Simulation summary

Zn2Mn (space group I4/mmm, no. 139) / DFT (r2SCAN) / mean Bader charge (Mn) 0.41 e / mean Bader charge (Zn) -0.21 e
CaLaNi2Pt6B2 (space group Cmmm) / DFT (r2SCAN) / mean Bader charge (Ca) 1.47 e / mean Bader charge (La) 1.71 e / mean Bader charge (Ni) 0.12 e / mean Bader charge (Pt) -0.66 e / mean Bader charge (B) 0.27 e
CaCsAsI6 (space group P312, no. 149) / r²SCAN+rVV10 / mean Bader charge (Cs) 0.84 e / mean Bader charge (Ca) 1.51 e / mean Bader charge (As) 0.70 e / mean Bader charge (I) -0.51 e
SbP2 (space group C2/m) / r²SCAN+rVV10 / mean Bader charge (Sb) 0.45 e / mean Bader charge (P) -0.22 e